Formula & Space group & System & Theory & Remark & Result \\
\hline
grain boundary diffusion of P along the Σ5 (310)[001] symmetric tilt grain boundary in fcc Cu & - & - & r²SCAN & this method missed its lab check & E_a along [001], with any defect formation energy included 0.63 eV \\
amorphous HfO2 with 6.7 OH per nm² & - & reaction O-H* + HfCp(NMe2)3 → O-Hf(C5H5)(NMe2)2* + HNMe2 (HfCp(NMe2)3 = (cyclopentadienyl)tris(dimethylamido)hafnium) at a full inhibitor layer of butylphosphonic acid (bound by BuPO3H2 + OH* → PC4H10O3* + H2O; 3.3 per nm²), less one molecule per cell,, 1.19 nm² cell, gas at 10 Pa & transition-state theory on r²SCAN+rVV10 & not checked against measurements; from a constrained structure, not a true saddle; one patch of a glass that a learned potential made; with estimated vibrations & Arrhenius activation energy of the surface reaction starting from the adsorbed state at 250 °C 0.07 eV; log10(A / s⁻¹) for the reaction from the adsorbed state at 250 °C 8.1; log10 of the first-order rate constant for reaction of the adsorbed species, in s⁻¹, at 250 °C 7.5; log10 of the reactive sticking coefficient at 250 °C -1.5 \\
the aqueous cleavage of the Ge-Si bond of GeH2(SiH3)-SiH3 (a cluster model of SiGe) by HF with acetic acid & - & 3 further explicit waters, etchant at 1 mol/L, its parts already together, direct path with no adduct & ωB97M-V/SMD//B3LYP-D4 & this method missed its lab check; the change with temperature is unreliable; ωB97M-V's barriers for Ge and SiGe are far above those from measured etch rates & activation free energy at 80 °C (largest rise from the reactants or any earlier minimum) 176.2 kJ mol⁻¹; log10 k (Eyring, per bond, k in s⁻¹, 80 °C, 1 M preassociated etchant) -13.2 \\
gaseous Mo(NtBu) & - & name: (tert-butylimido)molybdenum & CCSD(T)//ωB97X-D3(BJ) & not checked against measurements & vertical photodetachment energy of the anion 1.02 eV \\
gaseous Te(NMe2) & - & name: (dimethylamido)tellurium & ωB97M-V//ωB97X-D3(BJ) & spin-contaminated & weight of Te-centered 5p orbitals in the vertical-ionization hole orbital 76 %; weight of N-centered 2p orbitals in the vertical-ionization hole orbital 19 %; rms radius of the orbital vacated by ionization without geometry relaxation 1.8 angstrom \\
SiCl adsorbed on the Co/Si termination of CoSi(100) & - & - & rev-vdW-DF2 & - & d(Si_ads–Co_surf), shortest 2.35 angstrom; nearest-neighbour distance from adsorbate Si to surface Si 2.52 angstrom; d(Cl_ads–Co_surf), shortest 2.31 angstrom; d(Si–Cl) in the adsorbate 2.45 angstrom \\
the gas-phase ion-pair formation e⁻ + GeHEt2 → GeHEt⁻ + C2H5⁺ + e⁻ & - & - & B2GP-PLYP-D3(BJ)//ωB97X-D3(BJ) & not checked against measurements & thermochemical threshold at 0 K 9.28 eV \\
Ti-doped Pbcn Hf0.5Zr0.5O2 (18.8 cat.% Ti) & - & stress-free, one quasi-random Hf13Zr13Ti6O64 cell & r²SCAN+rVV10 & - & effective coordination number of oxygen 2.8; average length of bonds to O 2.054 angstrom \\
O-site N dopant in a-InGaZnO4 & - & at an O site originally bonded to Ga at 1.82 Å, Zn at 2.01 Å, In at 2.11 Å & HISS & a learned potential made the glass; not checked against measurements, and a related check on crystals missed; a single hole may be bound too weakly; one site in one model & U_eff -0.33 eV \\
Rh(cyclo[C(CHCH3)CHCHCHCH])(cod)* dissociation on Rh(111) (yielding Rh(cod)* + cyclo[C(CHCH3)CHCHCHCH]*) & - & cod: 1,5-cyclooctadiene & harmonic transition-state theory on optB88-vdW//rev-vdW-DF2 & the same calculation in rev-vdW-DF2 missed its lab check on barriers & log₁₀ of the forward rate constant k_f (s⁻¹) at 200 °C 12.8; log₁₀ of the forward rate constant k_f (s⁻¹) at 300 °C 12.9; log₁₀ of the forward rate constant k_f (s⁻¹) at 400 °C 13.0; log10 of the reverse rate constant in s⁻¹ at 300 °C, per site at unit coverages 6.1 \\
the reaction HCOOH* → CHOH* + O* on Mo(111) & - & - & rev-vdW-DF2 & - & O-C bond length in the transition state (breaking bond) 1.92 angstrom; abs(ν_imag) at the TS, rigid slab 343 cm-1; net Bader charge of the adsorbate at the transition state -1.11 e; ZPE(TS) − ZPE(reactant state) -0.02 eV \\
V_O in a-In-Ga-Zn-O (In:Ga:Zn = 2:1:2) & - & - & HISS & a learned potential made the glass; not checked against measurements; leaves out sites that trap nothing; some of its traps are shallow in r2SCAN, and may ionise in a larger cell & standard deviation of the (+2/0) charge transition level over sites 0.44 eV; spread (1σ) of the +2/0 defect transition level over sites, once any downhill hop has occurred in each charge state 0.43 eV; standard deviation over sites of the +2/0 transition level, both charges at one site 0.34 eV \\
YAG (Y3Al5O12) & Ia-3d & Ru on Al's site, on the 16a site with 6 O neighbours at a mean 1.92 Å & HSE06 & - & maximum stable charge state, q_max 2 e; lowest stable net charge -1 e \\
CH3F on am-SiO2 with a surface OH concentration of 4.1×10¹⁴ cm⁻² & - & coverage 0.69 per nm², intact & r²SCAN+rVV10 & one small patch, and a learned potential made the glass; the surface is metastable, as it has a lower form & net Bader charge of the adsorbate 0.01 e; vacuum-level change caused by the adsorbate 0.14 eV \\
fluorinated wurtzite ZnO(10-10) with 11.9 F/nm² & - & ligand transfer F* + Ga(CH3)3 → CH3* + GaF(CH3)2, which hands CH3 to a top Zn atom (originally bonded to 4 F and 1 O), 1.34 nm² cell & rev-vdW-DF2//r²SCAN+rVV10 & not checked against measurements; the surface is metastable, as it has a lower form & adsorption energy of the reactant in the initial state, negative when bound -0.61 eV; reaction energy from the separated reactants to the separated products 0.14 eV; energy of reaction from the isolated reactants to the adsorbed products, without desorption -1.01 eV; reaction energy of the product desorption step 1.15 eV; net reaction energy including product desorption, relative to the separated reactants, for the lowest-energy surface form found -0.09 eV \\
(0001)-oriented GaN with OH (θ = 0.75) and H2O (θ = 0.25) on separate top Ga atoms, after Br-for-OH substitution at an areal density of 1.0 × 10¹⁴ cm⁻² & - & 1.05 nm² cell & r²SCAN+rVV10 & from a provisional projection; the polar slab has an unscreened field; the starting surface has a lower form & mean ICOHP of the intact Ga–N back bonds before modification, for surface Ga bonded to 1 Br of the added atoms -5.61 eV; ⟨ICOHP⟩ of intact Ga–N backbonds, after modification, surface Ga with 1 added Br -5.64 eV \\